DFT results

## near-interface C_Si centre for SiO2 on the polar faces of 4H-SiC, interface model 3, 1.6 Å into the 4H-SiC from interface 2, the C face, (000-1), of 4H-SiC against SiO2, at a site bonded to 4 C
HSE results
remark: one site in one model; one charge is only metastable; this method missed its lab check; includes rebonding
vertical transition level for charge -1 to 0 above the VBM of 4H-SiC: 1.07 eV
relaxation energy after the vertical transition from charge -1 to 0: 2.76 eV
1D configuration coordinate offset ΔQ, charge states 0/-1: 5.3 amu^½ Å